Simulation summary

| formula | symmetry | system | method | remark | result |
|---|---|---|---|---|---|
| Nb adatom on Al/Nb-terminated D022 Al3Nb(112) | - | ideal truncation of the bulk crystal | RPBE | not checked against measurements; its lowest form is Nb on Al's site plus Al adatom; uses lower magnetic states in which it wasn't relaxed | effective formation energy with chemical potentials set by the stoichiometric bulk crystal at 300 °C 2.03 eV |
| orthorhombic palladium silicide PdSi | Pnma | palladium self-interstitial | RPBE | not checked against measurements | defect formation energy (effective), E_f^eff, for the on-stoichiometry crystal at 300 °C 1.90 eV |
| ZrSi2 | Cmcm | interstitial Si | r2SCAN | not checked against measurements | defect formation energy (effective), E_f^eff, for the on-stoichiometry crystal at 300 °C 2.90 eV |
| the Al vacancy on Al/Mo-terminated A15 Mo3Al(100) | - | ideal cut, lowest-energy termination | RPBE | not checked against measurements; this ideal face wouldn't be stable in equilibrium | effective formation energy with chemical potentials set by the stoichiometric bulk crystal at 300 °C 2.17 eV |
| Si vacancy in the terminating Si layer of C40 VSi2(10-12) | - | unreconstructed, termination with the lowest surface energy | RPBE | not checked against measurements; uses lower magnetic states in which it wasn't relaxed; this ideal face wouldn't be stable in equilibrium | effective formation energy with chemical potentials set by the stoichiometric bulk crystal at 300 °C 0.67 eV |
| Y vacancy on Al/Y-terminated D019 Al3Y(0001) | - | ideal truncation of the bulk crystal | RPBE | not checked against measurements; its lowest form is Al vacancy plus Al on Y's site; this ideal face wouldn't be stable in equilibrium | effective formation energy with chemical potentials set by the stoichiometric bulk crystal at 300 °C 0.80 eV |
| the Rh adatom on Al-terminated CsCl-type RhAl(100) | - | ideal cut, lowest-energy termination | RPBE | not checked against measurements; uses lower magnetic states in which it wasn't relaxed; this ideal face wouldn't be stable in equilibrium | effective formation energy with chemical potentials set by the stoichiometric bulk crystal at 300 °C -0.46 eV |
| cubic Pt-Al compound PtAl | P2_13 | Pt_Al-V_Al pair | r2SCAN | this method missed its lab check on diffusion in compounds | defect formation energy (effective), E_f^eff, for the on-stoichiometry crystal at 300 °C 2.87 eV |
| orthorhombic Zr-Al compound ZrAl | Cmcm | missing aluminum atom | r2SCAN | this method missed its lab check on diffusion in compounds; uses lower magnetic states in which it wasn't relaxed | defect formation energy (effective), E_f^eff, for the on-stoichiometry crystal at 300 °C 2.17 eV |
| Cu adatom on (001)-oriented C2/m CuAl with a mixed Al/Cu top layer | - | cut: ideal, termination: lowest energy, cell angle β: 125° | r2SCAN | not checked against measurements | effective formation energy with chemical potentials set by the stoichiometric bulk crystal at 300 °C 0.94 eV |
| atomic Rh(ads) on the Rh/Si-terminated (010) plane of MnP-type RhSi | - | ideal truncation of the bulk crystal | RPBE | not checked against measurements | effective formation energy with chemical potentials set by the stoichiometric bulk crystal at 300 °C 0.34 eV |
| tetragonal Al-Ti compound Al3Ti | I4/mmm | paired Al and Ti vacancies, TiAl3 prototype, Pearson symbol tI8 | PBEsol | the same calculation in r2SCAN missed its lab check on diffusion in compounds | defect formation energy (effective), E_f^eff, for the on-stoichiometry crystal at 300 °C 3.48 eV |
| the Si vacancy on Si/Zr-terminated CrB-type ZrSi(111) | - | ideal cut, lowest-energy termination | RPBE | not checked against measurements | effective formation energy with chemical potentials set by the stoichiometric bulk crystal at 300 °C 2.03 eV |
| cubic Pt-Al compound PtAl2 | Fm-3m | platinum self-interstitial | RPBE | not checked against measurements | defect formation energy (effective), E_f^eff, for the on-stoichiometry crystal at 300 °C 0.57 eV |
| single Al adatom on the mixed Al–Au-terminated P21/m AuAl(10-1) surface | - | cut: ideal, termination: lowest energy, cell angle β: 92° | r2SCAN | not checked against measurements; may depend on the cell's size; this ideal face wouldn't be stable in equilibrium | effective formation energy with chemical potentials set by the stoichiometric bulk crystal at 300 °C -0.27 eV |
| the Al vacancy on Al/Ru-terminated Os2Al3-type Ru2Al3(112) | - | ideal cut, lowest-energy termination | r2SCAN | not checked against measurements; this ideal face wouldn't be stable in equilibrium; uses lower magnetic states in which it wasn't relaxed | effective formation energy with chemical potentials set by the stoichiometric bulk crystal at 300 °C 1.01 eV |